Calculated properties

ZrVFe3Co in R3m, No. 160
functional: PET-OMat-S (machine-learned potential)
volume: 13.3 Å³ per atom

Re3Si in Fm-3m, No. 225
functional: DFT (PBEsol)
volume: 13.9 Å³ per atom

NiCu6 in C2/m, No. 12, -1.5% uniaxial strain along [010]
functional: HSE12
volume: 11.7 Å³ per atom

Pb2Cu2CoO2S2 in I4/mmm, No. 139
functional: MACE-MPA-0 (machine-learned potential)
remark: doubtful: it relaxed to a cell whose proportions differ from the given one's by over 8%
volume: 15.9 Å³ per atom